Computed values

We ran HSE06 hybrid DFT on Sc2In2GaN5 (R3m) and found that its calculated energy gap is 2.92 eV.
When La2TlTe (Cmcm) is calculated with HSE06 hybrid DFT, the calculated energy gap is 0.00 eV.
We ran DFT (PBEsol) on Cs2KLa3TeSe5 (Cm) and found that its calculated energy gap is 1.98 eV.
When PbSi4C (Imm2) (-2.4% uniaxial strain parallel to [010]) is calculated with HSE06 hybrid DFT, the calculated energy gap is 0.00 eV.
When Cu2CdPbS2Se2 (C2) is calculated with MS-PBEl, the calculated energy gap is 0.00 eV.
We ran HSE06 hybrid DFT on Ga3AlAsSb3 (Pmm2) ((100) biaxial strain, ε = +2.4%) and found that its calculated energy gap is 0.43 eV.
We ran SCAN+rVV10 on RhCu3 (Pmmm) and found that its calculated energy gap is 0.00 eV.
We ran HSE06+D3(BJ) on ZrO2 (R-3m) and found that its calculated energy gap is 5.51 eV. Measurements on ZrO2 (phase not stated) find a band gap of 5.8 eV (gate oxide).